Simulation summary

At the ωB97M-V//ωB97X-D3(BJ) level, gaseous Htfac (name: trifluoroacetylacetone (enol)) shows a vertical ionization energy of 9.94 eV and an adiabatic electron affinity of 0.78 eV.
At the PBE0-D3(BJ)//ωB97X-D3(BJ) level, gaseous InCl3(PMe3) (name: trichloro(trimethylphosphine)indium) (remark: not checked against measurements) shows a vertical ionization energy of 9.56 eV, an adiabatic ionization energy (the cation is in loosely held pieces) of 8.74 eV, an adiabatic electron affinity of 1.32 eV and an anion vertical detachment energy of 2.66 eV.
According to B2GP-PLYP-D3(BJ)//ωB97X-D3(BJ), gaseous TiO(OH)2 (name: dihydroxooxotitanium) (remark: not checked against measurements) has a vertical ionization energy of 11.82 eV, an adiabatic ionization energy of 10.43 eV, a vertical electron affinity of 0.71 eV, an adiabatic electron affinity of 1.00 eV and an anion vertical detachment energy of 1.17 eV.
According to PBE0-D3(BJ)//ωB97X-D3(BJ), gaseous SiCl3(OSiMe3) (name: trichloro(trimethylsiloxy)silane) (remark: not checked against measurements) has a vertical ionization energy of 10.22 eV, an adiabatic ionization energy of 9.45 eV, an adiabatic electron affinity of 0.43 eV and an anion vertical detachment energy of 2.70 eV.